Calculated properties

At the r²SCAN+rVV10 level, CdAl$_{22}$SiSb$_{24}$ (P$\bar{4}$2m) shows a shear elastic modulus of 26 GPa and a Young's modulus of 68 GPa.

According to r²SCAN+rVV10, CdGa2SnSb4 (I-4) has a shear elastic modulus of 26 GPa and a Young's modulus of 67 GPa.

According to r²SCAN, Hf$_3$W$_2$Si$_3$B (P6$_3$/mcm) has a shear elastic modulus of 136 GPa and a Young's modulus of 336 GPa.

According to r²SCAN+rVV10, DyInI$_3$Br (Pc) has a shear elastic modulus of 6 GPa and a Young's modulus of 17 GPa.

At the r²SCAN+rVV10 level, AuIn$_3$Te$_5$ (R3) shows a shear elastic modulus of 11 GPa and a Young's modulus of 27 GPa.

At the r²SCAN+U level, V$_2$O$_3$F (Pmma) shows a shear elastic modulus of 90 GPa and a Young's modulus of 230 GPa.

At the r²SCAN+rVV10 level, NOF$_3$ (P6$_3$mc) shows a shear elastic modulus of 3 GPa and a Young's modulus of 7 GPa.

According to LDA, Ba$_8$O$_7$ (Fm$\bar{3}$m) has a shear elastic modulus of 35 GPa and a Young's modulus of 90 GPa.

At the PBEsol level, W$_4$B$_3$ (Imm2) shows a shear elastic modulus of 217 GPa and a Young's modulus of 538 GPa.

At the r²SCAN+U level, MnTe2O5 (P42/nbc) shows a shear elastic modulus of 28 GPa and a Young's modulus of 72 GPa.

At the r²SCAN+rVV10 level, Os$_3$O$_6$Br$_4$ (Pmmm) shows a shear elastic modulus of 49 GPa and a Young's modulus of 121 GPa.

According to r²SCAN+U, Ni3GeO6 (R3) has a shear elastic modulus of 109 GPa and a Young's modulus of 279 GPa.

At the r²SCAN level, Li$_3$Pd$_2$CuH$_9$ (P4/mmm) shows a shear elastic modulus of 43 GPa and a Young's modulus of 110 GPa.

At the r²SCAN level, CeMgSbN (P4/nmm) shows a shear elastic modulus of 36 GPa and a Young's modulus of 90 GPa.

At the r²SCAN level, LiAlSi$_2$N$_4$ (Pc) shows a shear elastic modulus of 132 GPa and a Young's modulus of 322 GPa.

According to r²SCAN, IrSiAs3 (Pc) has a shear elastic modulus of 83 GPa and a Young's modulus of 205 GPa.